First-principles data

Q: What does hybrid DFT (HSE06) give for CdSb2O4 [Pbcn]?
A: The calculated band gap is 3.5 eV.

Task: estimate the DFT (r2SCAN) result for Na2B4O7 [I41cd].
Answer: calculated band gap 6.4 eV

Task: estimate the hybrid DFT (HSE06) result for Ba₂CaO₆ [Immm, orthorhombic].
Answer: calculated band gap 3.9 eV

Q: What does hybrid DFT (HSE06) give for AgBa₂IO₆ [Fm-3m, cubic]?
A: The calculated band gap is 1.6 eV.

Task: estimate the r2SCAN+rVV10 result for Ba₂Cl₆Zn [Pc, monoclinic].
Answer: calculated band gap 5.4 eV

Task: estimate the hybrid DFT (HSE06) result for H₃MgNa [Fd-3m, cubic].
Answer: calculated band gap 2.5 eV

Q: What does DFT-PBEsol give for Re₅₃Zr [P-6m2, hexagonal]?
A: The calculated band gap is 0.0 eV.

Task: estimate the DFT (r2SCAN) result for MgWO₄·2H₂O [P2₁/c, monoclinic].
Answer: calculated band gap 5.5 eV